Q: What does r2SCAN give for ferroelectric LiTaO3 (R3c) (remark: without LO-TO splitting)?
A: The highest phonon wavenumber at q = 0 (without LO–TO splitting) is 917 1/cm.